Simulation summary

We ran RPBE on Ru diffusion along the Σ5 (310)[001] symmetric tilt grain boundary in fcc Cu (remark: the same calculation in r2SCAN missed its lab check) and found that its energy of Ru in the substitutional position above its ground-state configuration there is 0.00 eV, its energy difference between the substitutional Ru–vacancy pair on Cu sites and the most stable state of Ru there is 0.58 eV and its E(Ru interstitial or interstitialcy) − E(most stable Ru state there) is 0.30 eV.